At the DFT (PBEsol) level, the band of the symmetric Ru-F stretch of F bonded to three Ru (one mode per cell) at the reacting site after the step MoF6 → MoF5* + F* on bare ruthenium (0001) substrate (1.0 nm² surface cell) (remark: not checked against measurements; the product may have lower forms) shows an integrated IR absorption intensity per cell, polarised along the surface normal of 5.3 km/mol. According to RPBE//rev-vdW-DF2, N2H4(ads) → NH2NH(ads) + H(ads) on Mo(110) at a Br precoverage of 3.6 nm⁻² (supercell area of 1.12 nm²) (remark: any barrier to entering the layer is left out) has a transition-state energy referenced to the vapour-phase reactant of -0.14 eV. At the ωB97M-V//ωB97X-D3(BJ) level, the gas-phase ligand exchange Rh(C2H4)2(acac) + Al(CH3)3 → Rh(C2H4)2(CH3) + Al(acac)(CH3)2 (acac: acetylacetonate) (remark: not checked against measurements) shows a ΔH_rxn at 298 K of -83.7 kJ/mol, a ΔrG(100 °C, 1 bar) of -87.5 kJ/mol, a ΔrG(200 °C, 1 bar) of -89.4 kJ/mol, a ΔrG(300 °C, 1 bar) of -91.5 kJ/mol and a ΔrG(400 °C, 1 bar) of -93.7 kJ/mol. According to scalar-relativistic ωB97M-V, a single gas-phase pair of neutral B and La atoms (lowest electronic state found, unrestricted calculation) (remark: unlike r2SCAN's) has a twice the total spin projection (2S_z) at 0.15 Å of 0.00 and a twice the total spin projection (2S_z) at 2 Å of 0.00. According to ωB97M-V//ωB97X-D3(BJ), the gas-phase addition reaction of MoOF4 with H2O giving Mo(OH)2F4 has a κ_Eck at 100 °C for the highest-lying TS of 5.1, a κ_Eck at 200 °C for the highest-lying TS of 2.5, a κ_Eck at 300 °C for the highest-lying TS of 1.8 and a κ_Eck at 400 °C for the highest-lying TS of 1.5. According to r2SCAN+rVV10, a Co atom (bonded to 5 C, and to 3 Ir of the surface) of intact adsorbed CoCp2 on bare Ir(111) slab (adsorbed at a surface density of 0.98 × 10¹⁴ per cm²) (remark: partly dissociated, with a bond stretched by over 18%) has a minimum bond distance r_min(Co–C) of 1.95 angstrom, a longest Co–C bond length of 2.09 angstrom, a minimum Co–Ir bond distance to the substrate of 2.48 angstrom, a distance from Co to the farthest surface Ir atom bonded to it of 2.61 angstrom and a Δz above the uppermost heavy atom of the adsorbate-free surface of 2.1 angstrom. According to DFT (PBEsol), a random distribution of tantalum vacancies in ditantalum nitride in P-3m1 (Ta-site fraction 5%, overall site fraction 3.0/100) has a g(EF), electronic density of states per atom at the Fermi level of 0.40 states/(eV atom). At the RPBE//r2SCAN+rVV10 level, the reaction H* + H* → H2(g) (recombinative desorption) with one atom from each of two neighbouring top atoms that aren't dimerised (GeH-H and GeH-H) on H-covered Si(001)-2×1, with its top three layers of Ge (2.36 nm² supercell) (remark: r2SCAN+rVV10 missed its lab check on barriers; a lower path may exist) shows an activation barrier of 1.95 eV and a reverse activation energy from the adsorbed products of 2.29 eV. At the ωB97M-V//r2SCAN+rVV10 level, PH3/monolayer MoS2, freestanding (molecularly adsorbed at 0.72 per nm²) (remark: not checked against measurements) shows an adsorption energy E_ads (negative = exothermic) of -0.22 eV. At the HISS level, non-defect O atom near the interface of a-InGaZnO4 with an a-SiO2 overlayer (2.2 Å into the amorphous InGaZnO4 from interface 1, total charge +1, reaction: O-H → H on another O, sought towards the channel's middle) (remark: one path at one site in one model; not checked against measurements) shows an Ea,fwd of 0.67 eV. At the scalar-relativistic PBE0 level, a single gas-phase pair of neutral Cu and Ba atoms (zero of energy at infinitely separated atoms, lowest electronic state obtained) (remark: not checked against measurements) shows an E_int at R = 0.7 Å of 737.4 eV, an E_int at R = 0.8 Å of 439.1 eV, an E_int at R = 0.9 Å of 262.2 eV, an E_int at R = 1 Å of 159.6 eV, an E_int at R = 1.1 Å of 99.73 eV and an E_int at R = 1.2 Å of 63.73 eV. At the scalar-relativistic LDA level, a single gas-phase pair of neutral In and Lu atoms (zero of energy at infinitely separated atoms, lowest electronic state obtained) (remark: not checked against measurements) shows an E_int at R = 2.6 Å of -1.863 eV.